Calculated properties

## HgCdSeS (space group R3m)
HSE06 results
computed band gap: 0.69 eV

## Bi₂Ca₄O(0 0 1) surface (space group I4/mmm, No. 139)
r2SCAN+rVV10 results
surface energy: 0.53 J/m2

## Ti₃FrO₆ (space group P2₁/m, No. 11)
r2SCAN results
density: 5.00 g/cm³
energy above competing phases: 13 meV/atom
states at Fermi level: 0.25 per eV per atom

## AlInNi₂ (space group Fm3̄m, No. 225)
r2SCAN results
magnetic moment: 0.00 μB/atom

## InLaSrS₄ (space group Pmc2₁, No. 26)
r2SCAN+rVV10 results
magnetic moment: 0.00 μB/atom

## Sn₇HfMg₇GeF₄₈ (space group R3, No. 146)
r2SCAN results
bulk modulus: 19 GPa

## Cd₃Sr₃Si₄O₁₄ (space group Cm, No. 8)
HSE06 results
computed least direct gap: 4.81 eV

## MoSnO₄F₂ (space group P1̄, No. 2), non-spin-polarized
r2SCAN+rVV10 results
formation energy: -2.24 eV/atom